First-principles data

crystal & case & theory & remark & result \\
\hline
single H$_2$O molecule on freestanding monolayer h-BN with a pore formed by removing one N atom and its three neighbors and replacing the 6 edge atoms with O & in the van der Waals well & r2SCAN+rVV10 & - & center-of-mass distance from the midplane of the sheet 1.79 Å; lateral COM distance from the defect centre 0.36 Å; angle between the line from the molecule's O to the mean of its H and the normal that points away from the sheet 179 degrees; sum of the net atomic Bader charges in the molecule -0.01 e; minimum distance between H of the molecule and O of the sheet 2.18 Å; longest O-H bond length in the molecule 0.968 Å \\
one H2O molecule on free-standing graphene with a divacancy & in the van der Waals well & r2SCAN+rVV10 & the molecule can also react with the sheet & center-of-mass distance from the midplane of the sheet 2.90 Å; lateral COM distance from the defect centre 0.04 Å; angle between the line from the molecule's O to the mean of its H and the normal that points away from the sheet 177 degrees; sum of the net atomic Bader charges in the molecule -0.01 e; minimum distance between H of the molecule and C of the sheet 2.55 Å; longest O-H bond length in the molecule 0.966 Å \\